{"compound": "intermetallic Ru5Rh", "space_group": "P-6m2", "method": "DFT-PBEsol", "volume [Å³/atom]": 13.3}
{"compound": "ZnHgSeTe", "space_group": "R3m", "system": "-4.5% biaxial strain in the (10-10) plane", "method": "DFT-PBEsol", "volume [Å³/atom]": 27.1}